DFT results

formula, case, functional, remark, result
amorphous indium gallium zinc oxide with an atomic ratio of In:Ga:Zn = 5:1:3, "Zn atom (with a share of the trapped electrons; neighbours O at 1.95, 1.99 and 2.05 Å; nearest metal In at 2.54 Å; 4.71 Å from the defect) at interstitial H (charge -1; as a hydroxyl; nearest metals Zn at 2.3 Å, In at 2.6 Å, Ga at 2.8 Å, In at 2.9 Å and Zn at 3.0 Å)", LAK on r²SCAN geometries, "such values missed their lab check; a learned potential made the glass; it may ionize in a larger cell; metals trap two of the electrons, and in HSE06 such forms are almost never as stable as charge +1", C_Q (e²qQ/h) of ⁶⁷Zn 11.0 MHz; asymmetry parameter η of the electric field gradient tensor 0.64
amorphous indium gallium zinc oxide with an atomic ratio of In:Ga:Zn = 1:3:6, "Zn atom (bonded to 4 O; 2.87 Å from the defect) at interstitial H (charge -1; as H on metal; nearest metals Zn at 1.7 Å, Ga at 1.9 Å, Ga at 2.8 Å, In at 2.8 Å and Zn at 2.9 Å)", DFT (r2SCAN), such values missed their lab check; a learned potential made the glass; usually not the lowest form at this charge, C_Q (e²qQ/h) of ⁶⁷Zn -17.0 MHz; asymmetry parameter η of the electric field gradient tensor 0.85
amorphous In-Zn-O with In:Zn = 1:5, "Zn atom (bonded to 5 O; to 4 O without the defect; 3.94 Å from the defect) at interstitial H (charge -1; as a hydroxyl; nearest metals Zn at 2.3 Å, Zn at 2.3 Å, Zn at 2.6 Å, In at 2.6 Å and In at 2.6 Å)", LAK on r²SCAN geometries, "such values missed their lab check; a learned potential made the glass; metals trap two of the electrons, and in HSE06 such forms are almost never as stable as charge +1", C_Q (e²qQ/h) of ⁶⁷Zn 25.1 MHz
amorphous Ga-Zn-O with Ga:Zn = 2:1, "Zn atom (bonded to 4 O; 3.10 Å from the defect) at an O vacancy (charge +2; the missing O was bonded to 2 Ga and 1 Zn; nearest metals Ga at 2.3 Å, Ga at 2.5 Å, Ga at 2.6 Å, Zn at 3.1 Å and Ga at 3.4 Å)", HSE06 on r²SCAN geometries, such values missed their lab check; a learned potential made the glass, C_Q (e²qQ/h) of ⁶⁷Zn 20.9 MHz
amorphous Ga-Zn oxide (Ga:Zn = 1:1), "Zn atom (bonded to 4 O; 3.65 Å from the defect) at interstitial H (charge -1; as a hydroxyl; nearest metals Zn at 2.5 Å, Ga at 2.6 Å, Ga at 2.6 Å, Zn at 2.7 Å and Zn at 2.9 Å)", HSE06 on r²SCAN geometries, "such values missed their lab check; a learned potential made the glass; metals trap two of the electrons; the sign means little, as η is near 1", C_Q (e²qQ/h) of ⁶⁷Zn -28.6 MHz
amorphous Ga-Zn oxide (Ga:Zn = 1:5), "Zn atom (bonded to 4 O; 2.45 Å from the defect) at interstitial H (charge -1; as H on metal; nearest metals Zn at 1.6 Å, Zn at 1.7 Å, Zn at 2.4 Å, Zn at 2.4 Å and Zn at 3.0 Å)", HSE06 on r²SCAN geometries, such values missed their lab check; a learned potential made the glass; usually not the lowest form at this charge, C_Q (e²qQ/h) of ⁶⁷Zn 36.6 MHz
amorphous In-Zn-O with In:Zn = 1:2, "Zn atom (bonded to 4 O; 2.89 Å from the defect) at an O vacancy (charge 0; the missing O was bonded to 2 In and 2 Zn; nearest metals Zn at 1.5 Å, Zn at 1.6 Å, In at 2.3 Å, In at 2.6 Å and Zn at 2.9 Å)", DFT (r2SCAN), such values missed their lab check; a learned potential made the glass, C_Q (e²qQ/h) of ⁶⁷Zn -29.4 MHz; asymmetry parameter η of the electric field gradient tensor 0.86
amorphous Ga-Zn-O with Ga:Zn = 1:2, "Zn atom (bonded to 4 O; 2.96 Å from the defect) at an O vacancy with one H 3.9 Å away (charge -1; as H on metal; the missing O was bonded to 1 Ga and 3 Zn; the metals nearest to the vacant site are Zn at 1.5 Å, Zn at 1.6 Å, Zn at 1.8 Å, Zn at 2.0 Å and Zn at 3.3 Å)", HSE06 on r²SCAN geometries, "such values missed their lab check; a learned potential made the glass; metals trap two of the electrons, and in HSE06 such forms are almost never as stable as charge +1", C_Q (e²qQ/h) of ⁶⁷Zn 20.8 MHz
amorphous indium gallium zinc oxide with an atomic ratio of In:Ga:Zn = 1:1:2, "Zn atom (bonded to 4 O; 3.35 Å from the defect) at interstitial H (charge +1; as a hydroxyl; nearest metals In at 2.7 Å, In at 2.8 Å, Zn at 2.9 Å, Zn at 2.9 Å and Ga at 3.1 Å)", DFT (r2SCAN), such values missed their lab check; a learned potential made the glass, C_Q (e²qQ/h) of ⁶⁷Zn -17.9 MHz; asymmetry parameter η of the electric field gradient tensor 0.68
amorphous In-Zn-O with In:Zn = 1:3, "Zn atom (bonded to 4 O; 3.50 Å from the defect) at an O vacancy (charge +2; the missing O was bonded to 1 In and 2 Zn; nearest metals Zn at 2.2 Å, In at 2.2 Å, Zn at 2.2 Å, Zn at 2.5 Å and Zn at 2.8 Å)", DFT (r2SCAN), such values missed their lab check; a learned potential made the glass, C_Q (e²qQ/h) of ⁶⁷Zn 21.2 MHz; asymmetry parameter η of the electric field gradient tensor 0.45
amorphous In-Zn-O with In:Zn = 1:1, "Zn atom (bonded to 4 O; to 5 O without the defect; 3.10 Å from the defect) at interstitial H (charge -1; as a hydroxyl; nearest metals Zn at 2.3 Å, In at 2.5 Å, Zn at 2.5 Å, Zn at 2.7 Å and In at 3.0 Å)", DFT (r2SCAN), "such values missed their lab check; a learned potential made the glass; it may ionize in a larger cell; metals trap two of the electrons, and in HSE06 such forms are almost never as stable as charge +1; includes a lasting rearrangement of the glass", C_Q (e²qQ/h) of ⁶⁷Zn 28.4 MHz; asymmetry parameter η of the electric field gradient tensor 0.22
amorphous In-Zn-O with In:Zn = 2:1, "Zn atom (bonded to 5 O; 3.82 Å from the defect) at an O vacancy (charge 0; the missing O was bonded to 3 In and 1 Zn; nearest metals Zn at 1.8 Å, In at 1.8 Å, In at 2.5 Å, In at 2.7 Å and Zn at 3.8 Å)", LAK on r²SCAN geometries, such values missed their lab check; a learned potential made the glass, C_Q (e²qQ/h) of ⁶⁷Zn -18.8 MHz
amorphous indium gallium zinc oxide with an atomic ratio of In:Ga:Zn = 3:2:1, "Zn atom (bonded to 5 O; 2.41 Å from the defect) at an O vacancy (charge +2; the missing O was bonded to 1 In, 2 Ga and 1 Zn; nearest metals Zn at 2.4 Å, Ga at 2.5 Å, In at 2.8 Å, Ga at 2.9 Å and Ga at 3.5 Å)", LAK on r²SCAN geometries, such values missed their lab check; a learned potential made the glass, C_Q (e²qQ/h) of ⁶⁷Zn 25.2 MHz
amorphous In-Ga-Zn oxide (In:Ga:Zn = 1:1:4), "Zn atom (bonded to 4 O; 3.86 Å from the defect) at an O vacancy (charge +2; the missing O was bonded to 1 In, 1 Ga and 2 Zn; nearest metals Zn at 2.1 Å, Zn at 2.3 Å, Ga at 2.3 Å, In at 2.6 Å and Ga at 2.9 Å)", HSE06 on r²SCAN geometries, such values missed their lab check; a learned potential made the glass, C_Q (e²qQ/h) of ⁶⁷Zn 13.4 MHz
amorphous indium gallium zinc oxide with an atomic ratio of In:Ga:Zn = 5:1:6, "Zn atom (bonded to 4 O; 2.65 Å from the defect) at an O vacancy with one H 2.1 Å away (charge -1; as H on metal; the missing O was bonded to 2 In and 2 Zn; the metals nearest to the vacant site are In at 1.4 Å, Zn at 2.2 Å, Zn at 2.6 Å, Zn at 2.7 Å and In at 2.7 Å)", LAK on r²SCAN geometries, "such values missed their lab check; a learned potential made the glass; the structure isn't a minimum in HSE06; it may ionize in a larger cell; metals trap two of the electrons, and in HSE06 such forms are almost never as stable as charge +1", C_Q (e²qQ/h) of ⁶⁷Zn 21.2 MHz
amorphous indium gallium zinc oxide with an atomic ratio of In:Ga:Zn = 1:4:1, "Zn atom (bonded to 4 O; 2.09 Å from the defect) at an O vacancy (charge +2; the missing O was bonded to 2 Ga and 1 Zn; nearest metals Ga at 1.9 Å, Zn at 2.1 Å, Ga at 2.6 Å, Ga at 3.4 Å and Ga at 3.4 Å)", LAK on r²SCAN geometries, such values missed their lab check; a learned potential made the glass; includes a lasting rearrangement of the glass, C_Q (e²qQ/h) of ⁶⁷Zn -25.7 MHz
amorphous In-Ga-Zn oxide (In:Ga:Zn = 1:2:1), "Zn atom (bonded to 4 O at 1.91 to 2.04 Å), defect-free, quenched sample 6", HSE06 on r²SCAN geometries, such values missed their lab check; a learned potential made the glass, C_Q (e²qQ/h) of ⁶⁷Zn -16.3 MHz
low-density a-InGaZnO4 (ρ = 5.53 g/cm³), "Zn atom (bonded to 4 O; 2.57 Å from the defect) at an O vacancy with one H 2.6 Å away (charge -1; as H on metal; the missing O was bonded to 2 In and 1 Zn; the metals nearest to the vacant site are In at 1.5 Å, In at 1.9 Å, Zn at 3.3 Å, Zn at 3.4 Å and Zn at 3.5 Å)", LAK on r²SCAN geometries, "such values missed their lab check; a learned potential made the glass; the structure isn't a minimum in HSE06; metals trap two of the electrons, and in HSE06 such forms are almost never as stable as charge +1", C_Q (e²qQ/h) of ⁶⁷Zn 25.9 MHz